DFT results

Task: estimate the mBJ result for IrSbP [P2₁/c].
Answer: calculated difference between the lowest direct gap and the fundamental band gap in mBJ 0.05 eV

Task: estimate the r2SCAN+U with independent particles and HSE06's gap, where absorption reaches 1 per μm result for CrVO₄ [I4₁md] (gap: HSE06, wavelength: 589, thickness: 500) (remark: by direct transitions alone, 0.43 eV above the indirect gap).
Answer: photon energy at which the absorption coefficient reaches 1 μm⁻¹ 1.78 eV

Q: What does r2SCANh give for BeScAlS4 [P21/c]?
A: The E_f is -1.60 eV/atom.

Q: What does r2SCAN meta-GGA give for TaRu2 [Immm]?
A: The rigidity modulus is 76 GPa and the Young's modulus is 208 GPa.

Q: What does r2SCAN meta-GGA give for K₃Cu₄F₁₂ [I4mm]?
A: The total magnetic moment per atom is 0.02 μB/atom.

Task: estimate the r2SCAN+rVV10 result for HgBr₂ [P-3m1].
Answer: ρ_calc 6.80 g/cm^3, energy above the lowest-energy combination of other phases 19 meV atom⁻¹ and E_coh 1.76 eV/atom
Experiment gives HgBr2 (Cmc21) a cohesive energy of 109.1 kcal/mol (298 K). Experiment gives HgBr2 (rhombic, Cmc21) a density of 6.109 g/cm³ (298 K).

Q: What does DFT (PBE) give for ReNi₂Ir [I-4m2]?
A: The calculated E_gap is 0.00 eV.

Task: estimate the DFT (PBE) result for MgZn₂P₂ [P-3m1].
Answer: average volume per atom 17.6 Å^3/atom